DFT results

According to HSE06 on r2SCAN geometries, cleavage fracture on a (100) plane decorated with In_Si substitutional defects in elemental silicon (Si) in No. 227 (1 In per 4 primitive in-plane unit cells (planar density 1.69 × 10¹⁴ cm⁻²), electrically neutral cell, fracture plane between layers initially 1.36 Å apart) (remark: not checked against measurements) has a change in the relaxed work of separation per In atom (its segregation energy from the crystal to the new surface, negative if it embrittles) of -1.72 eV, a relative change in the relaxed work of separation (from the pure crystal's) of -16.2 % and a relaxed work of separation (both faces together) of 2.40 J/m².
According to optB88-vdW//r2SCAN+rVV10, the reaction OH* + PhSH → SPh* + H2O (PhSH = benzenethiol) on a-Al2O3 (7.2 OH/nm²) (A = 1.11 nm² per cell) (remark: r2SCAN+rVV10 missed its lab check on barriers; a lower path may exist; one patch of a glass that a learned potential made; the slab has a lower form) has an activation barrier (from the adsorbed state) of 0.86 eV and a transition-state energy (relative to the separated reactants) of -0.32 eV.
At the scalar-relativistic CCSD(T) level, the isolated neutral H–Ga diatomic system (lowest-energy state found, zero impact parameter, as a function of c.m. collision energy) (remark: not checked against measurements) shows a distance of closest approach (at 1 eV) of 1.089 Å, a distance of closest approach (at 3 eV) of 1.012 Å, a distance of closest approach (at 10 eV) of 0.855 Å, a distance of closest approach (at 30 eV) of 0.655 Å, a distance of closest approach (at 100 eV) of 0.4352 Å and a distance of closest approach (at 300 eV) of 0.2861 Å.
According to ωB97X-D3(BJ), gaseous ZnBr2⁺ (doublet, cation of: zinc dibromide) has a Hirshfeld charge on the Zn atom of 0.64 e, a least positive Hirshfeld charge on one Br atom of -0.07 e, a most positive Hirshfeld charge on one Br atom of 0.43 e, a Hirshfeld spin population on the Zn atom of 0.02, a lowest Hirshfeld spin population on one Br atom of 0.03 and a highest Hirshfeld spin population on one Br atom of 0.95.
At the CCSD(T)//ωB97X-D3(BJ) level, the appearance of Y⁺ from gas-phase YH under electron impact (co-products: H + 2 e⁻) (remark: not checked against measurements; a ground state's spin is unsure) shows a thermochemical threshold energy at 0 K of 8.96 eV.
At the r2SCAN+rVV10 level, a surface Si atom (bonded to H, Si and 2 Ge; 0.1 Å below the surface's top heavy atom; one of 2 alike) of (2×1)-reconstructed Si0.5Ge0.5(100) with each dimer atom capped by a single H (remark: one random arrangement of the alloy) shows a bond length Si-H of 1.49 Å, a bond length Si-Si of 2.35 Å, a shortest bond length Si-Ge of 2.39 Å and a longest bond length Si-Ge of 2.44 Å.
At the RPBE ΔSCF on r2SCAN+rVV10 geometries level, a C atom (bonded to O and Co, and to Rh of the surface; one of 2 alike) of intact adsorbed dicobalt hexacarbonyl tert-butylacetylene on bare Rh(111) (coverage 1.01 per nm²) (remark: not checked against measurements; at best metastable, as a reacted form is lower) shows a core-level C 1s binding-energy shift (relative to C bonded to O and Co in gaseous CCTBA, after adding the adsorbate-free surface's work function) of -2.40 eV.
At the r2SCAN with semicore states level, an O atom (bonded to 1 In and 2 Ga at 1.85 to 2.15 Å) in amorphous phase of In-Ga-Zn-O with 2:2:1 cation stoichiometry (pristine, quenched model 1) (remark: such values missed their lab check; a learned potential made the glass) shows a quadrupole coupling C_Q of ¹⁷O of 4.34 MHz.